Computed values

## orthorhombic cesium aluminum hydride
HSE06 results
theoretical bandgap: 6.2 eV

## BaMn3O24Sr7Ti5 (Cm)
HSE06 results
theoretical bandgap: 1.9 eV